Simulation summary

Task: estimate the RPBE on r²SCAN geometries result for Hf migration by the vacancy mechanism in Ru2Al3 (I4/mmm) (on Al's site, paired with a vacancy of Al) (remark: not checked against measurements; a lower, disordered structure isn't counted).
Answer: vacancy–solute binding energy, positive for attraction 0.01 eV

Q: What does PBEsol on r²SCAN geometries give for Pt impurity in molybdenum mononitride (Pnma) (rich limits set by the pure elements or spontaneous vacancies, ignoring other compounds) (remark: the same calculation in r2SCAN missed its lab check; the perfect host can distort, which makes this less sure; this route is in doubt)?
A: The activation energy for Mo-vacancy-mediated diffusion at equilibrium under Mo-rich conditions, referenced to the most stable site is 3.50 eV and the activation energy for Mo-vacancy-mediated diffusion at equilibrium under N-rich conditions, referenced to the most stable site is 2.43 eV.

Q: What does HSE06 on r²SCAN geometries give for a Zn atom (neighbours O at 1.94, 1.95 and 1.98 Å; nearest metal Ga at 3.01 Å; 1.77 Å from the defect) at an O vacancy (charge +1; the missing O was bonded to 2 Ga and 1 Zn; nearest metals Ga at 1.6 Å, Zn at 1.8 Å, Ga at 3.1 Å, Zn at 3.3 Å and Ga at 3.5 Å) in amorphous Ga-Zn-O with Ga:Zn = 2:1 (remark: a learned potential made the glass; this form is never the stable one in HSE06)?
A: The s-projected atomic spin population (PAW sphere) is 0.042 electrons, the on-site p spin magnetisation within the PAW radius is 0.035 electrons and the spin-up minus spin-down d occupation in the atom's PAW sphere is 0.003 electrons.

Q: What does CCSD(T)//ωB97X-D3(BJ) give for the gas-phase dissociative ionization e⁻ + SbMe2(NEtMe) → SbMe2⁺ + NEtMe + 2 e⁻ (remark: not checked against measurements)?
A: The thermodynamic threshold energy at 0 K is 9.77 eV.

Task: estimate the HSE06 result for a substitutional nitrogen impurity at the oxygen site complexed with a substitutional phosphorus impurity at the silicon site (NO–PSi) in zircon-type ZrSiO$_4$ (charge +1, spin 1/2, about Cs symmetry, nucleus: N with 1 P at 1.63 Å and 2 Zr at 2.26 to 2.33 Å, part of the defect and with the most spin).
Answer: spin-up minus spin-down p occupation in the atom's PAW sphere 0.533 electrons

Task: estimate the HSE06 ΔSCF on r²SCAN+rVV10 geometries result for a Si atom (in Cl3Si; bonded to 3 Cl, and to O of the surface) of the adsorbed product of the step O-H* + SiCl4 → O-SiCl3* + HCl on hydroxylated wurtzite-phase ZnO(10$\bar{1}$0) carrying 3.0 terminal and 3.0 bridging OH with 3.0 co-adsorbed H$_2$O per nm² (coverage 0.75 per nm²) (remark: its lab check passed, but had no case like this; the product may have lower forms).
Answer: binding energy E$_b$ of the silicon 2p3/2 level with respect to the vacuum level of the surface without adsorbates (calibrated to one measured line) 108.00 eV

Q: What does RPBE//rev-vdW-DF2 give for the reaction IrCp(CO)2* → Ir(cyclo[CCHCHCHCH])(CO)2* + H* on Ir(111) precovered with 5.0 O per nm² (1.61 nm² cell)?
A: The transition-state energy referenced to the vapour-phase reactant is 0.12 eV and the coverage-induced shift of the transition-state energy from its clean-surface value, both relative to the gas phase is 0.80 eV.

Task: estimate the transition-state theory on r²SCAN+rVV10 result for the reaction Mg-O + H2 → Mg-H + H-O of one molecule with one Mg-O bond in amorphous MgSiO3 (at one 2.21 Å bond picked as typical, with the attacked Mg bonded to 5 O, and the leaving O to 2 Si and 1 Mg at angles of 90° and 120° to the bond) (remark: not checked against measurements; a learned potential made the glass; other bonds change too; may be several orders of magnitude too high; the search is unsure in glasses with a metal; the highest of 2 saddles; no tunnelling or back reaction).
Answer: intrinsic rate constant at 25 °C with the molecule in place at the bond (log10 of the value in s⁻¹) -34.2 and log10 per-bond rate (s⁻¹, equilibrated with 1 bar of gas, 25 °C) -38.9

Q: What does harmonic transition-state theory on optB88-vdW//rev-vdW-DF2 give for the decomposition of AlCl3* to AlCl2* + Cl* over aluminum-terminated Al3Ta(110) with preadsorbed iodine (5.7 atoms/nm²) (1.4 nm² cell) (remark: the same calculation in rev-vdW-DF2 missed its lab check on clean surfaces' barriers; may be too fast, as any rise to the separated fragments isn't counted)?
A: The log10(k$_1$/s⁻¹), forward step, T = 200 °C is 5.6, the log10(k$_1$/s⁻¹), forward step, T = 300 °C is 6.8 and the log10(k$_1$/s⁻¹), forward step, T = 400 °C is 7.6.

Q: What does HSE06 give for a substitutional lithium impurity at the magnesium site complexed with a substitutional sodium impurity at the magnesium site (LiMg–NaMg) in B1 magnesium oxide (in its lowest form at each charge) (remark: the supercell may bias an open shell's anisotropy; not checked against measurements)?
A: The min. slope of formation energy vs. (001) biaxial tensile strain across orientational variants of the defect, charge 0 is -100 meV/%, the (dE_f/dε_∥)_max over orientations, (001) biaxial strain, tension positive, q = 0 is -86 meV/%, the minimum ∂E$_{form}$/∂ε over orientations, uniaxial tension along [110] with lateral relaxation, charge state 0 is -90 meV/% and the rate of change of the formation energy with uniaxial-stress tensile strain along [110], q = 0, highest value over orientations is -5 meV/%.

Task: estimate the HISS result for O interstitial near the amorphous ZrO$_2$/amorphous Al$_2$O$_3$ interface (0.9 Å into the amorphous Al2O3 from interface 1, bonded to 2 Al + 1 Zr at charge +2, bonded to 3 Al at charge -2) (remark: one site in one model; the defect moves or rebonds away from this site; the same calculation in HSE06 missed its lab check).
Answer: E(+2/0) − E$_V$, with E$_V$ of amorphous ZrO$_2$ 1.67 eV

Q: What does LAK on r²SCAN geometries give for an O atom (bonded to 2 Ga and 1 Zn; 2.88 Å from the defect) at an O vacancy holding one H (charge +1; as H on metal; the missing O was bonded to 2 Ga and 1 Zn; nearest metals Ga at 1.8 Å, Zn at 2.2 Å, Ga at 2.9 Å, Zn at 3.1 Å and Zn at 3.2 Å) in amorphous 1:1:2 indium-gallium-zinc oxide (remark: such values missed their lab check; a learned potential made the glass; includes a lasting rearrangement of the glass)?
A: The ¹⁷O NMR quadrupolar coupling parameter C_Q is 4.97 MHz.